EAM (force field) gives CuAl<sub>4</sub> (space group R-3m) a V/N of 15.7 Å³/atom.